Compound, Space group, System, Functional, Distance from Sr to O (the 6 nearest O) [Å], Stretching force constant between Sr and O (the 6 nearest O) [eV/Å²]
MgO, Fm-3m, "Sr on Mg's site, neutral", DFT (r2SCAN), 2.29, 7.1